Simulation summary

| crystal | theory | remark | log10 of the reverse rate constant in s⁻¹ at 300 °C, per site at unit coverages |
|---|---|---|---|
| bimolecular surface reaction of Al(CH3)2 and MoCl5 adsorbates to Al(CH3)2Cl and MoCl4 adsorbates on the (111) face of molybdenum | harmonic transition-state theory on optB88-vdW//rev-vdW-DF2 | the same calculation in rev-vdW-DF2 missed its lab check on barriers; no saddle was found on the path; further bonds break past the saddle | 6.4 |